Simulation summary

a-InGaZnO (In:Ga:Zn = 2:1:2), O atom (bonded to 1 In and 2 Ga at 1.83 to 2.18 Å), quenched structure 5, no defects
functional: HSE06 on r2SCAN geometries
remark: such values missed their lab check; a learned potential made the glass
C_Q (e²qQ/h) of ¹⁷O: 5.26 MHz

dehydrated amorphous SiO2 with strained, exposed Si sites and 1.4 free OH/nm², N atom (bonded to 2 C and Zr) of intact adsorbed ZrCp(NMe2)3, areal coverage of 0.69 per square nanometer
functional: r2SCAN+rVV10
remark: one small patch, and a learned potential made the glass; the surface is metastable, as it has a lower form; partly dissociated, with a bond stretched by over 18%; at best metastable, as a reacted form is lower
N-C bond distance: 1.45 angstrom
N-Zr bond distance: 2.04 angstrom
height h above the top non-H atom of the adsorbate-free slab: 2.5 angstrom

pristine TiN (100) facet, C atom (bonded to 3 H and C) of intact adsorbed Si(nPr)(OMe)3, areal coverage of 0.56 per square nanometer
functional: r2SCAN+rVV10
C-H bond distance: 1.09 angstrom
bond distance R(C–C): 1.52 angstrom
height h above the top non-H atom of the adsorbate-free slab: 3.9 angstrom

isolated Bi adatom at the A step of stepped Au(111) (square microfacet)
functional: r2SCAN+rVV10
energy change on moving from the terrace to the foot of the step: -0.844 eV

adsorbate-free Ru(0001), band of the C-H stretch of CH3 bonded to N (the higher in wavenumber of 2 such; 2 modes per cell) at the reacting site before the step SiMe3* → SiMe2* + Me* (earlier: SiMe3(NMe2) dissociates at its bond to NMe2), computational cell 1.0 nm² in area
functional: r2SCAN+rVV10
remark: not checked against measurements
infrared intensity per cell for polarization perpendicular to the surface: 42 km/mol

isolated Ga adatom on single-layer WS2
functional: transition-state theory on PBEsol with r2SCAN+rVV10's prefactor
remark: the same calculation in r2SCAN+rVV10 missed its lab check on barriers
jump rate per path along the easiest diffusion direction at 25 °C: 5.8e+09 s⁻¹
jump rate per path along the easiest diffusion direction at 100 °C: 1.8e+10 s⁻¹
jump rate per path along the easiest diffusion direction at 250 °C: 6.6e+10 s⁻¹

A-lanthanum sesquioxide, (Y_La–Y_La) defect complex, charge 0, atom: O with 2 Y at 2.24 to 2.33 Å and 2 La at 2.35 Å, 2.2 Å from the defect
functional: HSE06 ΔSCF on r2SCAN geometries
remark: such values missed their lab check
O 1s binding energy shift with respect to the corresponding site in the pristine bulk: 0.01 eV
O 1s core-level binding energy shift relative to the average over O sites in the perfect crystal: 0.15 eV

bare diamond(100), with symmetric dimers (2×1), C atom (in CH3O; bonded to 3 H and O) of reacted MeOH (split into CH3O (on C) and H (on C)), coverage 0.99 per nm²
functional: r2SCAN on r2SCAN+rVV10 geometries
remark: other products may be lower
C Bader charge (ground state): 0.47 e
final-state partial charge on C from Bader analysis, including the charge of the core hole: -0.57 e
core-hole-induced increase in the adsorbate's Bader electron count (overestimates CT): 0.21

Cl_O defect in amorphous Ga2O3, 3-fold O site, pre-defect bonds to Ga of 1.81/1.89/1.90 Å
functional: DD-PBE0
remark: a learned potential made the glass; not checked against measurements; one site in one model; includes a lasting rearrangement of the glass
energy change on filling the oxygen vacancy from ½Cl2 (charge 0 before and +1 after, Fermi level at the conduction band edge, negative if favourable): 0.01 eV

tetragonal iridium(IV) oxide (IrO2) (P42/mnm), substitutional vanadium impurity at the Ir site
functional: PBEsol on r2SCAN geometries
remark: not checked against measurements
heat of solution of vanadium (references: bulk V and bulk Ir): -4.49 eV

F diffusion along the Σ9 (221)[1-10] symmetric tilt grain boundary in fcc Rh
functional: DFT-PBEsol
remark: the same calculation in r2SCAN missed its lab check
Arrhenius activation energy for diffusion along [1-10], including any point-defect formation term: 0.48 eV
Arrhenius activation energy for diffusion along [11-4], including any point-defect formation term: 2.26 eV
minimum activation energy over directions, referenced to bulk diffusion: -1.98 eV
Qgb,min − Q_bulk + E_seg: -3.25 eV

amorphous InZnO_x (In/Zn = 1/5), O atom (bonded to 4 Zn; 3.37 Å from the defect) at an O vacancy (charge 0; the missing O was bonded to 1 In and 3 Zn; nearest metals Zn at 1.7 Å, Zn at 1.7 Å, Zn at 1.7 Å, In at 2.5 Å and In at 3.4 Å)
functional: HSE06 on r2SCAN geometries
remark: such values missed their lab check; a learned potential made the glass
C_Q (e²qQ/h) of ¹⁷O: 1.91 MHz

intergranular diffusion of Ag along the Σ5 (001) twist grain boundary of fcc Cu
functional: DFT (r2SCAN)
remark: this method missed its lab check
E(substitutional Ag) − E(most stable Ag state there): 0.00 eV
E(Ag_Cu + V_Cu pair) − E(most stable Ag state there): 0.46 eV
E(Ag interstitial or interstitialcy) − E(most stable Ag state there): 0.66 eV

hexagonal Al3Ir (P63/mmc), free-standing 0.39 nm thick (0001) film, 3 atomic planes, both surfaces truncated at the Al plane 1.32 Å above the next Al/Ir plane
functional: DFT (r2SCAN)
remark: this method missed its lab check on elements' work functions; magnetic here, unlike the bulk, perhaps spuriously
Φ: 3.96 eV

amorphous GaZnO_x (Ga/Zn = 5/1), Ga atom (bonded to 4 O; to 5 O without the defect; 1.82 Å from the defect) at an O vacancy (charge +2; the missing O was bonded to 3 Ga; nearest metals Ga at 1.8 Å, Ga at 2.4 Å, Ga at 2.6 Å, Ga at 2.9 Å and Ga at 3.3 Å)
functional: HSE06 on r2SCAN geometries
remark: such values missed their lab check; a learned potential made the glass; includes a lasting rearrangement of the glass; the sign means little, as η is near 1
⁷¹Ga quadrupolar coupling constant C_Q: 10.8 MHz

Si(100)-(2×1), with one H on each dimer atom, reaction Si-H* + SiH3(NiPr2) → Si-NiPr2* + SiH4 (ligand's swap with surface hydrogen), 1.18 nm² cell
functional: r2SCAN+rVV10
remark: so low a frequency is only rough
lower bound for the imaginary frequency ν‡ at the saddle point: 160 1/cm

amorphous InGaO_x (In/Ga = 1/5), O atom (bonded to 3 Ga; 2.79 Å from the defect) at an O vacancy (charge +2; the missing O was bonded to 4 Ga; nearest metals Ga at 2.2 Å, Ga at 2.3 Å, Ga at 3.1 Å, Ga at 3.1 Å and Ga at 3.1 Å)
functional: DFT (r2SCAN)
remark: such values missed their lab check; a learned potential made the glass; includes a lasting rearrangement of the glass
C_Q (e²qQ/h) of ¹⁷O: 6.71 MHz
electric field gradient asymmetry parameter: 0.31

porous OSG (SiCOH) with CH3/Si = 2/3 (Si27C18O45H54 cell), reaction Si-CH3 + H2S → Si-SH + CH4 of one molecule with one Si-CH3 bond, at one 1.84 Å bond picked as typical, with the attacked Si bonded to O at 1.62, O at 1.62, O at 1.64 and C at 1.84 Å, and the leaving C to H at 1.09, H at 1.09, H at 1.09 and Si at 1.84 Å at angles of 111°, 111° and 111° to the bond
functional: transition-state theory on r2SCAN+rVV10
remark: not checked against measurements; the glass is a bond-switching model; may be several orders of magnitude too high; no tunnelling or back reaction
log10 of the first-order rate constant in s⁻¹ at 25 °C for a molecule adjacent to the bond: -30.7
decadic logarithm of the rate in s⁻¹, normalised per bond, with the dissolved molecules in equilibrium with 1 bar of gas at 25 °C: -32.7

Si at the coincidence interface of Ir(111) with N-terminated WC-type TaN(0001), one solute atom per 1.02 nm², matched at 16:13 surface cells, rotated by 13.9°, TaN strained by 2.7% and 2.7%
functional: RPBE
remark: the same calculation in r2SCAN missed its lab check; an idealized interface, with no sites tried inside the TaN; the fracture surfaces are metastable
solute-induced change in the work of separation per solute atom in the Rice-Wang model, solute on the Ir side after fracture (negative = embrittling): 0.16 eV

isolated Ni adatom at the A step of stepped Ir(111) (square microfacet)
functional: transition-state theory on r2SCAN+rVV10
remark: this method missed its lab check on barriers; functionals disagree on its spin; the prefactor is assumed, and may be tenfold off
step-edge exchange rate per path for adatom descent at 25 °C: 0.00047 s⁻¹
step-edge exchange rate per path for adatom descent at 100 °C: 0.70 s⁻¹
step-edge exchange rate per path for adatom descent at 250 °C: 2900 s⁻¹
step-edge exchange rate per path for adatom descent at 400 °C: 290000 s⁻¹

amorphous In-Ga oxide (In:Ga = 2:1), O atom (bonded to 2 In and 1 Ga; 3.61 Å from the defect) at an O vacancy with one H 4.4 Å away (charge +1; as H on metal; the missing O was bonded to 1 In and 2 Ga; the metals nearest to the vacant site are Ga at 2.1 Å, Ga at 2.5 Å, In at 2.7 Å, In at 3.1 Å and Ga at 3.2 Å)
functional: DFT (r2SCAN)
remark: not checked against measurements; a learned potential made the glass; without the cell's charged background, about 0.2 eV higher per unit of positive charge; with the core hole its sign may differ
initial-state chemical shift of the O 1s binding energy from its mean in the defect-free film: -0.23 eV
initial-state chemical shift of the O 1s XPS binding energy from the same atom's defect-free value: -0.09 eV

cubic scandium sesquioxide (Ia-3), (V_Sc–Ge_Sc) defect complex, at the global minimum of its migration energy profile
functional: hybrid DFT (HSE06)
remark: a rival form or path lies close; not checked against measurements
relaxation volume of the defect with charge -2, electron chemical potential at the VBM: 1.8 Å³
relaxation volume (charge state -2, electron reservoir at the CBM): -0.8 Å³

a-InGaZnO (In:Ga:Zn = 3:1:1), O atom (bonded to 2 In and 1 Zn; 1.93 Å from the defect) at an O vacancy holding two H (charge +2; as one H on metal and a hydroxyl; the missing O was bonded to 2 In and 1 Ga; nearest metals Ga at 1.7 Å, In at 2.3 Å, In at 2.9 Å, In at 3.3 Å and Zn at 3.4 Å)
functional: HSE06 on r2SCAN geometries
remark: such values missed their lab check; a learned potential made the glass; includes a lasting rearrangement of the glass
C_Q (e²qQ/h) of ¹⁷O: -5.08 MHz

rock salt ZnO with Mn on 25% of the cation sites, stress-free, one quasi-random Zn36Mn12O48 cell
functional: DFT-PBEsol
remark: the same calculation in HSE06 missed its lab check; a structure has almost no gap, so the k-mesh may be too coarse
theoretical energy band gap (counting any defect levels): 0.00 eV